Calculated properties

PBEsol run on cubic K2TaAlO6 [Fm-3m, No. 225], [001] axis strained uniaxially by -3% finished: cell volume per atom = 11.7 Å3/atom
HSE06 run on Bi2Te3O10 [C2/c], -1.5% biaxial strain in the (001) plane finished: calculated lowest direct bandgap = 4.038 eV
rVV10 run on tetragonal LaCoGe [P4/nmm, No. 129], biaxial ε∥ = -0.75%, (001) plane (remark: doubtful) finished: energy difference ΔE with respect to the unstrained lattice = 0.958 meV per atom
SevenNet-l3i5+D3(BJ) (machine-learned potential) run on triclinic Ge3SbO4F3 [P1, No. 1] finished: formation energy per atom = -1.58 eV per atom
r²SCAN run on orthorhombic HfTi3SiC2 [Cmcm, No. 63] finished: calculated bandgap energy = 0.00 eV
HSE06 run on NiFe8Pt3 [P2/m] finished: near-Fermi-level density of states (DOS, window half-width ≈ 0.4 eV) = 0.278 states/eV per atom, near-EF spin polarization = -36.31 %, largest on-site spin moment = 3.436 μ_B
PBEsol+D3 run on Ag2ZnSnSe3Te [Cm] (remark: doubtful: it includes the strain energy of another functional's geometry) finished: formation energy per atom = -0.23 eV per atom
r²SCAN run on rhombohedral CaInCl3 [R3m, No. 160] finished: C33 = 28.59 GPa, C44 = 15.25 GPa, Poisson's ratio from the Hill-averaged bulk and shear moduli = 0.294, vL (polycrystal) = 3.658 km s⁻¹, S-wave velocity of the polycrystalline material = 1.975 km s⁻¹, θD from the mean sound velocity = 207.5 K
HSE06 run on orthorhombic ScZrNO2 [I212121, No. 24], under an applied pressure of 8 GPa finished: calculated lowest direct bandgap = 3.884 eV
PBEsol+DMFT run on tetragonal V2FeCo [P4/mmm, No. 123], with the lattice vectors of Ti2FeCo finished: highest long-lived on-site d-electron moment in the paramagnetic (PM) phase = 0.961 μ_B, max. d-shell μ_inst = 1.962 μ_B, quasiparticle mass enhancement 1/Z = 2.298
r2SCAN+rVV10 run on triclinic C20H16Br2 [P-1, No. 2], biaxial ε∥ = +1.6%, (001) plane (remark: doubtful) finished: harmonic mean of the directional hole effective masses = 5.247 mₑ
HLE17 run on CaIrO3-type MnGeO3 (remark: not the ground state) finished: net spin moment = 1.00 Bohr magnetons per atom